First-principles data

With collision-limit rate theory on PW6B95-D3(BJ)//ωB97X-D3(BJ), we obtain for the gas-phase protolysis CuCl + HN(CH3)2 → Cu(N(CH3)2) + HCl (remark: the same calculation in ωB97M-V missed its lab check on rates; no saddle was found, and the real rate may be far lower; the pair may be trapped as a complex) an upper bound on log10(k∞/cm³ molecule⁻¹ s⁻¹) at 100 °C of -30.4, an upper bound on log10(k∞/cm³ molecule⁻¹ s⁻¹) at 200 °C of -25.9, an upper bound on log10(k∞/cm³ molecule⁻¹ s⁻¹) at 300 °C of -23.0 and an upper bound on log10(k∞/cm³ molecule⁻¹ s⁻¹) at 400 °C of -20.9.

Calculations on the vapor-phase conversion of RhH(CO)3 into RhH2(SiH3)(CO)3 via SiH4 oxidative addition with collision-limit rate theory on r2SCAN-D4//ωB97X-D3(BJ) (remark: the same calculation in ωB97M-V missed its lab check on rates; no saddle was found, and the real rate may be far lower; may be far slower at low pressure) yield an upper bound on log10(k∞/cm³ molecule⁻¹ s⁻¹) at 100 °C of -9.4, an upper bound on log10(k∞/cm³ molecule⁻¹ s⁻¹) at 200 °C of -9.3, an upper bound on log10(k∞/cm³ molecule⁻¹ s⁻¹) at 300 °C of -9.3 and an upper bound on log10(k∞/cm³ molecule⁻¹ s⁻¹) at 400 °C of -9.3.

With collision-limit rate theory on r2SCAN-D4//ωB97X-D3(BJ), we obtain for AlCl3 + SiCl2 → Al(SiCl3)Cl2 (insertion, gas phase) (remark: the same calculation in ωB97M-V missed its lab check on rates; no saddle was found, and the real rate may be far lower; may be far slower at low pressure) an upper bound on log10(k∞/cm³ molecule⁻¹ s⁻¹) at 100 °C of -9.5, an upper bound on log10(k∞/cm³ molecule⁻¹ s⁻¹) at 200 °C of -9.5, an upper bound on log10(k∞/cm³ molecule⁻¹ s⁻¹) at 300 °C of -9.4 and an upper bound on log10(k∞/cm³ molecule⁻¹ s⁻¹) at 400 °C of -9.4.

With collision-limit rate theory on CCSD(T)//ωB97X-D3(BJ), we obtain for the vapor-phase conversion of TaF5 and AlCl3 into TaClF4 and AlCl2F by exchange of ligands (remark: not checked against measurements; no saddle was found, and the real rate may be far lower; the pair may be trapped as a complex) an upper bound on log10(k∞/cm³ molecule⁻¹ s⁻¹) at 100 °C of -9.8, an upper bound on log10(k∞/cm³ molecule⁻¹ s⁻¹) at 200 °C of -9.7, an upper bound on log10(k∞/cm³ molecule⁻¹ s⁻¹) at 300 °C of -9.7 and an upper bound on log10(k∞/cm³ molecule⁻¹ s⁻¹) at 400 °C of -9.6.

Calculations on the vapor-phase conversion of WOF4 and AlCl3 into WOClF3 and AlCl2F by exchange of ligands with collision-limit rate theory on PW6B95-D3(BJ)//ωB97X-D3(BJ) (remark: not checked against measurements; no saddle was found, and the real rate may be far lower) yield an upper bound on log10(k∞/cm³ molecule⁻¹ s⁻¹) at 100 °C of -9.7, an upper bound on log10(k∞/cm³ molecule⁻¹ s⁻¹) at 200 °C of -9.6, an upper bound on log10(k∞/cm³ molecule⁻¹ s⁻¹) at 300 °C of -9.6 and an upper bound on log10(k∞/cm³ molecule⁻¹ s⁻¹) at 400 °C of -9.5.

With collision-limit rate theory on CCSD(T)//ωB97X-D3(BJ), we obtain for the vapor-phase conversion of Ta(CH3)3Cl2 and BH3 into TaH(CH3)3Cl and BH2Cl by exchange of ligands (remark: not checked against measurements; no saddle was found, and the real rate may be far lower) an upper bound on log10(k∞/cm³ molecule⁻¹ s⁻¹) at 100 °C of -20.3, an upper bound on log10(k∞/cm³ molecule⁻¹ s⁻¹) at 200 °C of -17.6, an upper bound on log10(k∞/cm³ molecule⁻¹ s⁻¹) at 300 °C of -15.8 and an upper bound on log10(k∞/cm³ molecule⁻¹ s⁻¹) at 400 °C of -14.6.

Calculations on the vapor-phase ligand redistribution MoCl4 + Al(N(CH3)2)3 → Mo(N(CH3)2)Cl3 + Al(N(CH3)2)2Cl with collision theory for hard spheres 5 Å across (remark: not checked against measurements; no saddle was found, and the real rate may be far lower; the pair may be trapped as a complex) yield an upper bound on log10(k∞/cm³ molecule⁻¹ s⁻¹) at 100 °C of -9.6, an upper bound on log10(k∞/cm³ molecule⁻¹ s⁻¹) at 200 °C of -9.6, an upper bound on log10(k∞/cm³ molecule⁻¹ s⁻¹) at 300 °C of -9.6 and an upper bound on log10(k∞/cm³ molecule⁻¹ s⁻¹) at 400 °C of -9.5.

Calculations on the gas-phase silylation reaction ScCl3 + SiH2Cl2 → Sc(SiHCl2)Cl2 + HCl with collision-limit rate theory on PBE0-D3(BJ)//ωB97X-D3(BJ) (remark: not checked against measurements; no saddle was found, and the real rate may be far lower; a second search found a slower path, over a saddle) yield an upper bound on log10(k∞/cm³ molecule⁻¹ s⁻¹) at 100 °C of -29.9, an upper bound on log10(k∞/cm³ molecule⁻¹ s⁻¹) at 200 °C of -25.7, an upper bound on log10(k∞/cm³ molecule⁻¹ s⁻¹) at 300 °C of -22.9 and an upper bound on log10(k∞/cm³ molecule⁻¹ s⁻¹) at 400 °C of -20.9.